compound; symmetry; system; method; workfunction [eV]
hexagonal FeCoPt; P-6m2; (11-20) facet, 8.2 Å slab; r²SCAN; 4.87